PBE run on SnSi₃Ge₄ (space group Cc, No. 9) finished: energy relative to the Cm order with 42% unlike pairs = -4.873 meV/atom